Simulation summary

| Compound | Symmetry | Method | Volume [Å³/atom] |
|---|---|---|---|
| Ni4P11 | Cm | r2SCAN | 15.3 |